Na2Zn2O3(10-2) surface (P21/c)
functional: r2SCAN meta-GGA
surface energy σ: 0.60 J/m^2